Computed values

4H-SiC, N–vacancy defect pair (NC–VSi), 4H polytype, charge -2, spin 1/2, on the hexagonal site of C and the quasi-cubic site of Si, about C1 symmetry, nucleus: C with 4 Si at 1.88 to 1.90 Å, 2.92 Å from the atom with the most spin
functional: DFT-HSE06
¹³C hyperfine A-tensor eigenvalue closest to zero: 14.6 MHz
intermediate-magnitude principal value of the ¹³C hyperfine tensor: 14.7 MHz
largest-magnitude principal component of the carbon-13 HFC tensor: 26.7 MHz
core contribution to A_iso(¹³C): -3.84 MHz